HfRu3Ga2 (P-3m1), (0001) surface, ending in Ru over Ga and, on the other side, ending in Ga over Ru by r2SCAN meta-GGA → mean surface excess energy per unit area 2.57 J/m2, half the trace of the mean surface stress tensor (tensile positive) 2.2 N/m
InCa4O5 (I4/m), (1 0 0) facet, top layer half a layer of InO, then CaO by r2SCAN meta-GGA → vacuum work function 2.58 eV
Sn2SiS4 (P21/c), (110) surface, ending in Sn over S, from the bulk band edges by r2SCAN+rVV10 → E_vac − E_VBM 5.54 eV
Rb5GeP3 (Pnma), (100) surface, ending in Rb over Rb by r2SCAN+rVV10 (remark: The ionisation energy lies outside the usual range, so it may be wrong) → out-of-plane displacement of outer rubidium atoms (positive away from the slab centre) -0.28 Å